Crystal; Symmetry; System; Functional; Electron affinity (EA) [eV]
Mn2FeWO6 (001); P1; top layer Fe, then 3 O, from the bulk band edges; DFT-HSE06; 2.82
RhSbS; P213; (210) surface, ending in S over S and 2 Rh, from the bulk band edges; DFT-HSE06; 4.09
Ba2BiInSe5; Cmc21; (010) surface, ending in Se over Se, from the bulk band edges; DFT-HSE06; 4.34
YAgSe2 (001); P-42_1m; top layer 2 Se, then Y, from the bulk band edges; DFT-HSE06; 3.58